* monoclinic zirconium oxide (P2$_{1}$/c), substitutional Rh impurity at the Zr site, net spin moment: 1 μB for charge 0, 0 μB for charge -1: HISS (remark: such values missed their lab check) PL FWHM (0 K, electron capture, initial charge 0) 0.58 eV
* 4H-carborundum, Ti-vacancy pair ($\mathrm{Ti_{Si}}$–$\mathrm{Vac_{C}}$), at the h site of C and the k site of Si, spin moment 1 μB in charge state -1 and 0 μB in charge state -2: r²SCAN (remark: such values missed their lab check) PL band width W(0 K) for hole capture by the -2 state 0.38 eV
* diamond cubic Si (Fd-3m), As on Si's site next to C on Si's site, net spin 1 μB at charge 0 and 0 μB at charge -1: r²SCAN (remark: the pair isn't bound at some charges; such values missed their lab check) PL band width W(0 K) for hole capture by the -1 state 0.14 eV
* beta-Si3N4 (P63/m), vacancy of N next to a vacancy of Si, on the N site with 3 Si neighbours at a mean 1.74 Å, net spin 1 μB at charge 0 and 0 μB at charge -1, in a metastable form at charge 0: HSE (remark: such values missed their lab check) PL FWHM (0 K, electron capture, initial charge 0) 0.67 eV
* baddeleyite-type hafnium dioxide, substitutional P impurity at the O site, O site with Hf coordination number 3 and average bond distance 2.08 Å, supercell moment 1 μB for charge +2, 0 μB for charge +1, metastable atomic arrangement for charge +1: HSE (remark: it has rearranged away from the named sites; one charge is never the lowest (negative U); the host also self-traps holes; such values missed their lab check) PL band width W(0 K) for hole capture by the +1 state 0.50 eV
* zincblende Si$_{0.5}$Ge$_{0.5}$ (F-43m), substitutional Co impurity at the Si site, ordered compound, not a random alloy, M$_{tot}$(q = -1) = 2 μB, M$_{tot}$(q = -2) = 3 μB: HSE (remark: such values missed their lab check) PL FWHM (0 K, electron capture, initial charge -1) 0.09 eV, PL band width W(0 K) for hole capture by the -2 state 0.07 eV
* disilicon dinitride oxide (Cmc2$_{1}$), N vacancy defect, net spin moment: 0 μB for charge -1, 1 μB for charge -2: DD-r2SCAN (remark: such values missed their lab check) PL band width W(0 K) for hole capture by the -2 state 0.64 eV
* low quartz (silicon dioxide), Au interstitial defect, net spin moment: 1 μB for charge 0, 0 μB for charge -1, metastable defect configuration for charge -1: HSE (remark: one charge is never the lowest (negative U); such values missed their lab check) PL FWHM (0 K, electron capture, initial charge 0) 0.65 eV, PL band width W(0 K) for hole capture by the -1 state 0.61 eV
* ordered Hf$_{0.5}$Zr$_{0.5}$O$_{2}$ (Pc), O vacancy defect, O position, neighbour shell 2 Hf + 2 Zr averaging 2.19 Å, spin moment 1 μB at q = +1, 0 μB at q = 0, metastable at q = +1: HSE (remark: such values missed their lab check) PL FWHM (0 K, electron capture, initial charge +1) 0.47 eV
* corundum (aluminium oxide), C interstitial defect, net spin moment: 0 μB for charge 0, 1 μB for charge -1: r²SCAN (remark: a lower electronic state was found; such values missed their lab check) PL FWHM (0 K, electron capture, initial charge 0) 0.72 eV, PL band width W(0 K) for hole capture by the -1 state 0.72 eV
* beta-Ga2O3 (C2/m), Tc on Ga's site, on the Ga site with 6 O neighbours at a mean 2.00 Å, net spin 3 μB at charge +1 and 2 μB at charge 0: HSE (remark: the host also self-traps holes; such values missed their lab check) PL band width W(0 K) for hole capture by the 0 state 0.53 eV
* carbon (Fd-3m), Ge-vacancy pair ($\mathrm{Ge_{C}}$–$\mathrm{Vac_{C}}$), net spin moment: 1 μB for charge +1, 2 μB for charge 0: r²SCAN (remark: such values missed their lab check) PL FWHM (0 K, electron capture, initial charge +1) 0.15 eV